Calculated properties

Crystal	Case	Method	Remark	Longitudinal wave velocity along the c axis at constant electric displacement [km/s]
Ca-substituted wurtzite GaN, 6.25% on cation sites, with 2.08% of N sites vacant to compensate	stress-free, one quasi-random Ga45Ca3N47 cell	DFT-HSE06	not checked against measurements	7.70
wurtzite-type GaN with zinc substituted on 4.17% and silicon on 4.17% of the cation sites	stress-free, one quasi-random Ga44Zn2Si2N48 cell	r2SCAN+rVV10	not checked against measurements	8.24
wurtzite-type AlN with boron substituted on 4.17% and gadolinium on 4.17% of the cation sites	stress-free, one quasi-random Al44B2Gd2N48 cell	r2SCAN+rVV10	-	10.41
wurtzite GaN with Sc on 16.7% of the cation sites, with the dopants filling whole columns along c	stress-free, Ga40Sc8N48 cell	r2SCAN+rVV10	not checked against measurements	7.72
wurtzite-type AlN with gallium substituted on 8.33% and gadolinium on 8.33% of the cation sites	stress-free, one quasi-random Al40Ga4Gd4N48 cell	DFT-HSE06	-	9.29
La-doped wurtzite GaN with La on 16.7% of cation sites	(0001) film at -2% biaxial strain, one quasi-random Ga40La8N48 cell	DFT-r2SCAN	not checked against measurements	6.97
wurtzite-type GaN with beryllium substituted on 16.7% and tin on 16.7% of the cation sites	stress-free, one quasi-random Ga32Be8Sn8N48 cell	DFT (LDA)	not checked against measurements	7.78
Be-substituted wurtzite AlN, 12.5% on cation sites, with 4.17% of N sites vacant to compensate	stress-free, one quasi-random Al42Be6N46 cell	DFT (LDA)	-	10.70
wurtzite-type ZnO	(0001) film at -1% biaxial strain	DFT-PBEsol	not checked against measurements	6.57
wurtzite-type GaN with zinc substituted on 4.17% and titanium on 4.17% of the cation sites	stress-free, one quasi-random Ga44Zn2Ti2N48 cell	r2SCAN+rVV10	not checked against measurements	8.04
wurtzite-type AlN with beryllium substituted on 12.5% and tin on 12.5% of the cation sites	stress-free, one quasi-random Al36Be6Sn6N48 cell	r2SCAN+rVV10	-	9.69
wurtzite-type AlN with zinc substituted on 4.17% and tin on 4.17% of the cation sites	stress-free, one quasi-random Al44Zn2Sn2N48 cell	r2SCAN+rVV10	-	10.49